Simulation summary

Compound	System	Functional	Remark	¹⁷O quadrupole coupling C_Q (eQV_zz/h) [MHz]	η (EFG)
amorphous InGaZnO4 (cooled at 3 K/ps)	O atom (neighbours Ga at 1.74 Å (which has 3 O), Zn at 1.95 Å (4 O), Zn at 2.00 Å (4 O); 3.03 Å from the defect) at an O vacancy (charge +2; the missing O was bonded to 1 In, 1 Ga and 1 Zn; nearest metals Zn at 2.2 Å, Ga at 2.5 Å, In at 2.7 Å, Ga at 3.2 Å and In at 3.4 Å)	HSE06 on r2SCAN geometries	such values missed their lab check; a learned potential made the glass	5.84	0.72